{"formula": "tetragonal In2Cu", "sg": "I4/mcm", "case": "at 20 GPa", "xc": "GGA-PBEsol", "ρ_calc [g/cm³]": 10.05, "average nearest-neighbor distance ⟨d_NN⟩ [Å]": 2.600, "minimum distance from Cu to any other atom [Å]": 2.494}